Calculated properties

interstitial O near the a-SiO2/a-InGaZnO4 interface, 5.1 Å into the amorphous InGaZnO4 from interface 1, bonded to 1 O at charge +2, bonded to 1 Ga + 1 In + 1 Zn at charge 0, Fermi level at the VBM of amorphous InGaZnO4, against O2 molecules
functional: HISS
remark: one site in one model; includes a wider rearrangement of the stack; its depth differs with its charge; not checked against measurements
formation energy, charge state +1: -0.71 eV